First-principles data

VNbLaO6 (C2); DFT-HSE06; electronic permittivity: 4.53; refractive index: 2.13; birefringence: 0.279; reflectance below the gap: 0.130; electronic polarisability: 15.5 Å³ per formula unit